{"formula": "electron-impact ion-pair formation from gas-phase RuF3(OH) yielding RuF3⁺ and OH⁻", "xc": "PBE0-D3(BJ)//ωB97X-D3(BJ)", "remark": "not checked against measurements; a ground state's spin is unsure", "thermochemical onset at 0 K [eV]": 11.75}
{"formula": "the gas-phase dissociative ionization e⁻ + Si(OH)3 → Si(OH)2 + OH⁺ + 2 e⁻", "xc": "CCSD(T)//ωB97X-D3(BJ)", "remark": "not checked against measurements", "thermochemical onset at 0 K [eV]": 16.31}